First-principles data

formula & case & method & remark & calculated band gap (counting any defect levels) [eV] \\
\hline
B1-phase ZnO with Sr occupying 16.7% of cation sites & fully relaxed Zn$_{40}$Sr$_{8}$O$_{48}$ supercell, one special quasi-random structure & LDA & the same calculation in HSE06 missed its lab check & 1.37 \\